{"formula": "rhombohedral Cl3Cs2I3Si", "sg": "R3m", "xc": "PET-OMat-S (machine-learned potential)", "volume [Å³ per atom]": 41.0}
{"formula": "tetragonal Co3FeGeNi3", "sg": "P4mm", "case": "ε_[100] = -3.6%, uniaxial", "xc": "PET-OMat-S (machine-learned potential)", "volume [Å³ per atom]": 11.1}
{"formula": "monoclinic As3Ga5InP3", "sg": "Pm", "case": "ε_[100] = -4.5%, uniaxial", "xc": "PBEsol", "cell length a [Å]": 6.575, "lattice constant b [Å]": 4.041, "length of lattice vector c [Å]": 9.806, "crystallographic density Dx [g/cm^3]": 4.980, "⟨dNN⟩ [Å]": 2.369, "minimum first-shell coordination distance d_min of Ga [Å]": 2.302}
{"formula": "cubic europium(II) hydride", "sg": "Fm-3m", "xc": "r2SCAN", "avg. Fermi velocity vF [10⁵ m/s]": 1.354, "maximum local spin moment [μ_B]": 6.454}